DFT results

r2SCAN+rVV10 gives an isolated Ru adatom on W(110) under 3% biaxial compressive strain (remark: not checked against measurements) an adatom migration barrier for hopping in the most favourable direction of 0.913 eV.